According to ωB97X-D3(BJ), the gas-phase reaction MoCp2 + Si(OH)(CH3)(OSiH3)2 → MoH(OSi(CH3)(OSiH3)2)Cp2 (second reactant: a molecular model of a silanol beside a methyl; surface modeled: a low-k organosilicate) has a H···O separation in the product after cleavage of this bond of 2.46 angstrom, a Mayer bond order (MBO) of the cleaved H–O bond in the product of 0.00, a new Mo–H bond length in the product of 1.66 angstrom, a Mo–H Mayer bond order in the product (new bond) of 0.82, a new Mo–O bond length in the product of 2.07 angstrom and a Mo–O Mayer bond order in the product (new bond) of 0.62. According to ωB97X-D3(BJ), the reactant complex of the gas-phase protolysis Ir(acac)(cod) + CH3CH(CH3)OH → Ir(CH3CH(CH3)O)(cod) + Hacac (singlet; Hacac: acetylacetone (enol), acac: acetylacetonate, cod: 1,5-cyclooctadiene) has a H-O bond distance (bond that forms during the reaction) of 2.01 angstrom and a hydrogen-oxygen bond order from Mayer analysis for the bond that the reaction forms of 0.03.